Simulation summary

clean NiSi(010) slab (Miller indices referred to the Pnma cell with b shortest), surface Ni atom (bonded to 6 Si, and to Ti of the adsorbate; 1.4 Å below the adsorbate-free surface's top heavy atom) beside intact adsorbed Ti(OMe)4, at a coverage of 0.89/nm² by PBEsol ΔSCF on r2SCAN+rVV10 geometries (remark: its lab check passed, but had no case like this; the thin slab distorts; the surface is metastable, as it has a lower form; partly dissociated, with a bond stretched by over 18%; its calibration, in a metal, may not carry over) => BE(Ni 2p3/2) relative to the Fermi edge with single-line experimental calibration 853.43 eV